Calculated properties

| Compound | Symmetry | Theory | Remark | Result |
|---|---|---|---|---|
| thallium lead iodide | I4/mcm, #140 | PET-OMat-S (machine-learned potential) | - | frequency of the lowest Γ-point optical mode (negative values denote imaginary frequencies) -32.26 1/cm |
| NbRuPtPd | Pmmm, #47 | DFT (r2SCAN) | doubtful: differences from other cells or methods may come from unequal k-meshes, smearings or other settings | frequency of the lowest Γ-point optical mode (negative values denote imaginary frequencies) 100.8 1/cm |
| K2CaGeO4 | I-4, #82 | r2SCAN+D3(BJ) | - | frequency of the lowest Γ-point optical mode (negative values denote imaginary frequencies) 67.34 1/cm; orientationally averaged electronic relative permittivity εr,∞ 2.712; polarization-averaged long-wavelength refractive index 1.647; signed birefringence (nε − nω) -0.026 |
| Ag2Al | I4/mmm | hybrid DFT (HSE06) | - | frequency of the lowest Γ-point optical mode (negative values denote imaginary frequencies) 115.8 1/cm |